Calculated properties

Q: What does revTPSS give for the B(i)^× defect in BaFe2Al9 (space group P6/mmm) (supercell size: 24 atoms, reference: pure elements) (remark: doubtful: it includes the strain energy of another functional's geometry)?
A: The defect formation enthalpy ΔH_f is 0.96 eV.

Q: What does r²SCAN+SOC give for the N(i)^× defect in RhPtNiAl3 (space group P4mm) (supercell size: 24 atoms, reference: pure elements)?
A: The defect formation enthalpy ΔH_f is 1.08 eV.

Task: estimate the hybrid DFT (HSE06) result for the H(i)^× defect in RbAgSiF6 (space group P312) (periodic cell with 27 atoms).
Answer: theoretical widest gap in the density of states around E_F 3.214 eV, theoretical ε(lowest unoccupied) − ε(highest occupied) 1.810 eV, net μ_spin per cell 1 Bohr magnetons and maximum local spin moment 0.266 Bohr magnetons

Task: estimate the DFT (r2SCAN) result for the Ge(V)^× defect in SrGeV2O8 (space group P-3) (supercell size: 36 atoms, reference: pure elements).
Answer: defect formation enthalpy ΔH_f 5.57 eV

Task: estimate the r²SCANh result for the Hg(Cd)^× defect in CdHg4As2I4 (space group P21) (periodic cell with 44 atoms).
Answer: theoretical widest gap in the density of states around E_F 1.518 eV and theoretical ε(lowest unoccupied) − ε(highest occupied) 1.518 eV

Q: What does optB88-vdW give for CdZn4Se2Te3 (space group Cm)?
A: The electron effective mass m* is 0.07 mₑ.

Q: What does DFT (LDA) give for Ba2SeH2 (space group P-3m1) (remark: doubtful: it includes the strain energy of another functional's geometry)?
A: The enthalpy of formation is -1.16 eV per atom.

Q: What does optB88-vdW give for the V(Sb)^× defect in AlSbSe4 (space group C2/m) (periodic cell with 36 atoms)?
A: The DOS near E_F (about ±0.4 eV) is 0.218 states/eV per atom.

Q: What does r²SCAN+SOC give for a neutral Cu vacancy in YCu2Ga2 (space group I4/mmm) (25-atom cell)?
A: The DOS near E_F (about ±0.4 eV) is 0.495 states/eV per atom.

Q: What does DFT (r2SCAN) give for the F(i)^× defect in CsHPtF6 (space group C2) (periodic cell with 36 atoms)?
A: The net μ_spin per cell is 1 Bohr magnetons and the maximum local spin moment is 0.253 Bohr magnetons.

Task: estimate the hybrid DFT (HSE06) result for Fe substituting for Ge in Ni2GeO4 (space group Fd-3m) (1 in 4).
Answer: theoretical widest gap in the density of states around E_F 2.343 eV, theoretical ε(lowest unoccupied) − ε(highest occupied) 0.000 eV, net μ_spin per cell 20 Bohr magnetons and maximum local spin moment 4.097 Bohr magnetons

Task: estimate the r²SCAN+rVV10 result for an AuAl8(001) slab (space group I4/mmm) (8.0 Å thick film).
Answer: work function φ 4.53 eV

Q: What does WC give for the V(Bi)^× defect in Sc8Bi3AsTe4 (space group R-3m) (supercell size: 32 atoms, reference: pure elements) (remark: doubtful: it includes the strain energy of another functional's geometry)?
A: The defect formation enthalpy ΔH_f is 2.95 eV.

Task: estimate the HISS result for a FeCoZn(100) slab (space group I4mm) (11.4 Å thick film).
Answer: work function φ 3.76 eV

Q: What does DFT (r2SCAN) give for the Ti(Ta)^× defect (site 2 of 2) in TiTa2NbC4 (space group R3m) (periodic cell with 32 atoms)?
A: The DOS near E_F (about ±0.4 eV) is 0.315 states/eV per atom.

Q: What does hybrid DFT (HSE06) give for the Au(Ag) defect in PtAg (space group Pmmn) (1 out of 16) (remark: doubtful: it includes the strain energy of another functional's geometry)?
A: The substitution energy E_sub is 0.09 eV.

Task: estimate the r²SCAN+D3(BJ)-ATM result for a VNbO4(110) slab (space group C2/m) (3.7 Å thick film).
Answer: magnetic moment per atom 0.33 Bohr magnetons per atom

Q: What does PET-OMat-S+D3(BJ) (machine-learned potential) give for InGa4PAs4 (space group R3m)?
A: The bulk modulus K is 65 GPa.

Task: estimate the DFT (LDA) result for K2MnCl4Br2 (space group I4/mmm).
Answer: theoretical E_g 0.69 eV

Q: What does MS-PBEl give for Cs3RbBi4H4 (space group P1) (remark: doubtful: it includes the strain energy of another functional's geometry)?
A: The enthalpy of formation is -0.11 eV per atom.

Task: estimate the hybrid DFT (HSE06) result for the (11-20) surface of Pb4SSe2Te (space group R3m) (4.3 Å film).
Answer: electron affinity (EA) 3.05 eV

Q: What does DFT (LDA) give for the P(O) defect (site 2 of 2) in K3YB2O6 (space group Pnnm) (1 out of 24)?
A: The net μ_spin per cell is 1 Bohr magnetons and the maximum local spin moment is 0.737 Bohr magnetons.

Q: What does B3PW91 give for the Te(I)^× defect in Ga2Te2BrI (space group Cm) (periodic cell with 36 atoms)?
A: The theoretical widest gap in the density of states around E_F is 1.415 eV, the theoretical ε(lowest unoccupied) − ε(highest occupied) is 1.415 eV, the net μ_spin per cell is 1 Bohr magnetons and the maximum local spin moment is 0.553 Bohr magnetons.

Q: What does HSE12s give for a Zr2InAl(100) slab (space group I-4m2) (10.4 Å thick film)?
A: The DOS near E_F (about ±0.2 eV) is 0.655 states/eV per atom.